Calculated properties

With revTPSS, we obtain for O3W (space group #14) a m_e* of 0.47 m₀. Calculations on Cd2MgS4Zn (space group #156) with PBEsol yield a m_e* of 0.17 m₀.